ωB97M-V//ωB97X-D3(BJ) run on the gas-phase dissociation LaHCl2 → LaCl2 + H (remark: not checked against measurements) finished: energy required to break the bond at T = 0 K = 3.00 eV